DFT results

Q: What does PBEsol give for the (100) face of tetragonal Ti5WZn2 [I4/mmm, tetragonal] (4.5 Å thick)?
A: The theoretical band gap is 0.0 eV.

Task: estimate the r2SCAN+rVV10 result for copper substituting for zirconium (CuZr) in monoclinic ZrSe3 [P2_1/m, monoclinic] (1 of 8 replaced).
Answer: a 5.454 Å, b-axis length 3.756 Å, c lattice constant 9.510 Å, mean dopant-site bond length (CN = 8) 2.855 Å and relative variation of the volume per atom 0.194 %

Task: estimate the r2SCAN result for a neutral nickel monovacancy (VNi) (site 3 of 3) in hexagonal Ni7Sn [P-6m2, hexagonal] (simulation box of 24 atoms).
Answer: average outward breathing displacement of the defect's nearest neighbours -0.009 Å and largest atomic shift in the host crystal 0.174 Å

Task: estimate the r2SCAN result for the (100) face of tetragonal BaAl2S4 [I422, tetragonal] (11.5 Å thick).
Answer: surface formation energy 0.3 J/m²

Task: estimate the LDA result for a neutral mercury interstitial (Hg_i) in triclinic Cd5Hg2Se7 [P1, triclinic] (simulation box of 28 atoms).
Answer: theoretical energy gap between occupied and unoccupied states 0.000 eV

Task: estimate the LAK result for bismuth substituting for niobium (BiNb) (12-fold site) in tetragonal Nb5Te4 [I4/m, tetragonal] (1 of 15 replaced).
Answer: N(E) within ~0.4 eV of E_F 0.375 states/eV per atom

Task: estimate the PBEsol+DMFT result for monoclinic Y2FeC2 [C2/m, monoclinic].
Answer: highest long-lived on-site d-electron moment in the paramagnetic (PM) phase 0.720 μB and largest instantaneous d-shell magnetic moment 1.881 μB

Q: What does HSE06 give for a neutral magnesium monovacancy (VMg) in orthorhombic MgHgSe2 [Pmn2_1, orthorhombic] (simulation box of 32 atoms)?
A: The theoretical largest gap near E_F is 1.398 eV and the theoretical energy gap between occupied and unoccupied states is 0.000 eV.

Task: estimate the MS0 result for a 2D form of monoclinic WMo2Se3Te3 [Cm, monoclinic] (thickness 1 layer).
Answer: reciprocal of the direction-averaged inverse hole effective mass 0.556 m₀

Task: estimate the r2SCAN result for the (110) face of tetragonal PtHg [P4/mmm, tetragonal] (8.4 Å thick).
Answer: average nearest-neighbor distance 2.809 Å, slab thickness between the outermost nuclei 6.867 Å and minimum interatomic distance 2.739 Å

Task: estimate the r2SCAN+SOC result for the (010) face of monoclinic YSc5S6 [C2/m, monoclinic] (16.5 Å thick).
Answer: N(E) within ~0.2 eV of E_F 0.450 states/eV per atom

Task: estimate the r2SCAN result for the (11-20) face of rhombohedral SrMgPd4Sn2 [R-3m, rhombohedral] (4.5 Å thick).
Answer: average nearest-neighbor distance 2.696 Å, slab thickness between the outermost nuclei 2.379 Å and minimum interatomic distance 2.604 Å